According to DFT-r2SCAN, La2MnO2Se2 [P-4m2, #115] has a largest on-site spin moment (sphere-integrated) of 4.21 μB.
According to r²SCAN+U, the barium plutonium fluoride BaPu2F8 [P-1, #2] has a largest on-site spin moment (sphere-integrated) of 4.42 μB.
According to r²SCAN+U, the strontium chromium oxide SrCr10O15 [Cmce, #64] has a largest on-site spin moment (sphere-integrated) of 2.76 μB and an energy of the lowest competing magnetic order relative to the lowest altermagnetic order of -6.8 meV per magnetic atom.
At the r²SCAN+U+rVV10 level, the lithium bismuth manganese bromide LiBiMnBr6 [P-31c, #163] shows a largest on-site spin moment (sphere-integrated) of 4.56 μB.
At the DFT-r2SCAN level, the Ce-Zn compound Ce2Zn17 [R-3m, #166] shows a largest on-site spin moment (sphere-integrated) of 0.94 μB.
According to DFT-r2SCAN, the Zr-Fe-Pd compound Zr8Fe2Pd [C2/m, #12] has a largest on-site spin moment (sphere-integrated) of 0.99 μB.
At the DFT-r2SCAN level, Ti14TaNb [Amm2] shows a largest on-site spin moment (sphere-integrated) of 0.82 μB.
According to DFT-r2SCAN, the Hf-Fe-Co-Sn compound HfFeCoSn [F-43m, #216] has a largest on-site spin moment (sphere-integrated) of 1.75 μB.